Formula  System  Method  Remark  Nearest-neighbor Ag-F distance (charge state +3) [Å]  off-center distance of the Ag dopant, charge state +3 [Å]  Nearest-neighbor Ag-F distance (charge state +2) [Å]  off-center distance of the Ag dopant, charge state +2 [Å]  Nearest-neighbor Ag-F distance (charge state +1) [Å]  off-center distance of the Ag dopant, charge state +1 [Å]
orthorhombic yttrium trifluoride  silver substitutional on yttrium  hybrid DFT (HSE06)  this charge state isn't settled  1.90  0.61  1.92  0.49  1.92  0.41